Computed values

DFT-HSE06 run on monoclinic Fe₄CoGa (space group Cm, no. 8) (remark: doubtful: the cell and its end members may not have kept one structure) finished: formation energy referenced to the C2/m phases of Co₅Ga and Fe₅Ga = -106.3 meV atom⁻¹